Calculated properties

Q: What does ωB97M-V//ωB97X-D3(BJ) give for the gas-phase dissociation SiCl4(PMe3) → SiCl3(PMe3) + Cl (remark: not checked against measurements)?
A: The bond cleavage energy at 0 K is 4.24 eV.

Q: What does LAK on r²SCAN geometries give for an O atom (bonded to 1 In, 1 Ga and 1 Zn; 3.18 Å from the defect) at interstitial H (charge +1; as a hydroxyl; nearest metals Ga at 2.4 Å, In at 2.7 Å, Ga at 3.3 Å, Zn at 3.5 Å and Ga at 3.7 Å) in underdense amorphous InGaZnO4 of density 4.75 g/cm³ (remark: such values missed their lab check; a learned potential made the glass; the sign means little, as η is near 1)?
A: The ¹⁷O quadrupole coupling C_Q (eQV_zz/h) is -5.00 MHz.

Q: What does HSE06 on r²SCAN+rVV10 geometries give for tetragonal (P42/nmc) Hf0.5Zr0.5O2 with Sc on 3.12% of the cation sites and Ta on 3.12% of the cation sites (stress-free, one quasi-random Hf15Zr15ScTaO64 cell) (remark: not checked against measurements)?
A: The theoretical bandgap (counting any defect levels) is 5.58 eV.

Task: estimate the DFT (r2SCAN) result for interstitial H at the extrinsic stacking fault on (111) in SiC (space group F-43m) (charge +1) (remark: not checked against measurements).
Answer: energy of segregation from the guest's lower-energy side of the polar fault to its preferred site within or next to the fault (negative when bound) 0.038 eV